Formula & System & Functional & Remark & Result \\
\hline
SiHCl2/t-WSi2(112) (Si-terminated) & - & rev-vdW-DF2 & some starts fell apart, so it may be short-lived & shortest Si_ads–Si_surf distance 2.34 Å; Cl–Si bond length in the adsorbate 2.08 Å; Si–H bond length in the adsorbate 1.49 Å \\
SiH2I adsorbed on Si-terminated PtSi(011) (axes b < a < c) precovered with 3.8 CH2CHCH2 per nm² & 1.58 nm² of surface per periodic cell & rev-vdW-DF2 & - & shortest Si_ads–Si_surf distance 2.36 Å; Si–H bond length in the adsorbate 1.49 Å; Si–I bond length in the adsorbate 2.51 Å \\
Si2 adsorbed on Si-terminated C54-TiSi2(111) & - & rev-vdW-DF2 & - & shortest Si_ads–Si_surf distance 2.37 Å; closest Si(ads)–Ti(surf) contact 2.64 Å; length of the Si–Si bond in the adsorbed state 2.32 Å \\
SiCl3/NiSi2(111) (Si-terminated) & - & rev-vdW-DF2 & - & shortest Si_ads–Si_surf distance 2.34 Å; Cl–Si bond length in the adsorbate 2.07 Å \\
SiH3SiHSiH3 adsorbed on Si-terminated ZrSi2(021) (axes c < a < b) & - & rev-vdW-DF2 & - & shortest Si_ads–Si_surf distance 2.33 Å; closest Si(ads)–Zr(surf) contact 2.94 Å; closest H(ads)–Zr(surf) contact 2.08 Å; d_max(Si-H) within the adsorbate 1.57 Å; d_max(Si-Si) within the adsorbate 2.37 Å \\
SiCl3OH(ads) on the mixed Mo–Si termination of tetragonal MoSi2(110) & - & rev-vdW-DF2 & - & shortest Si_ads–Si_surf distance 2.43 Å; closest Cl(ads)–Mo(surf) contact 2.54 Å; O–H bond length in the adsorbate 0.97 Å; O–Si bond length in the adsorbate 1.65 Å; d_max(Si-Cl) within the adsorbate 2.48 Å \\
SiOCH3 adsorbed on Si-terminated TaSi2(10-12) & - & rev-vdW-DF2 & - & shortest Si_ads–Si_surf distance 2.41 Å; closest Si(ads)–Ta(surf) contact 2.65 Å; C–H bond length in the adsorbate 1.10 Å; C–O bond length in the adsorbate 1.43 Å; O–Si bond length in the adsorbate 1.65 Å \\
adsorbed SiHCl2 on Ni/Si-terminated NiSi(111) & - & rev-vdW-DF2 & - & shortest Si_ads–Si_surf distance 2.35 Å; d_max(Cl-Si) within the adsorbate 2.08 Å; Si–H bond length in the adsorbate 1.49 Å \\
SiH2 adsorbed on the Si-terminated HfSi(210) surface (b < c < a) & - & rev-vdW-DF2 & - & shortest Si_ads–Si_surf distance 2.42 Å; closest Si(ads)–Hf(surf) contact 2.65 Å; closest H(ads)–Hf(surf) contact 2.09 Å; d_max(Si-H) within the adsorbate 1.61 Å \\
SiF3 on Mo(110) with 14.3 preadsorbed Si atoms per nm² & 1.12 nm² of surface per periodic cell & rev-vdW-DF2 & - & shortest Si_ads–Si_surf distance 2.34 Å; d_max(F-Si) within the adsorbate 1.60 Å \\
Si2/CoSi2(111) (Si-terminated) & - & rev-vdW-DF2 & - & shortest Si_ads–Si_surf distance 2.30 Å; closest Si(ads)–Co(surf) contact 2.43 Å; length of the Si–Si bond in the adsorbed state 2.45 Å \\
SiFI3/Mo3Si(110) (Si-terminated) & - & rev-vdW-DF2 & some starts fell apart, so it may be short-lived & shortest Si_ads–Si_surf distance 2.46 Å; closest I(ads)–Mo(surf) contact 2.87 Å; F–Si bond length in the adsorbate 1.62 Å; d_max(Si-I) within the adsorbate 2.74 Å \\
SiH3 adsorption on Si(100)-2×1 with a single H on each atom of every dimer & intact molecule, surface coverage 0.85 nm^-2 & r²SCAN+rVV10 & a bond of the surface opens & d(Si_ads–Si_surf), shortest 2.35 Å; largest change in Si–H bond distance upon adsorption 0.009 Å \\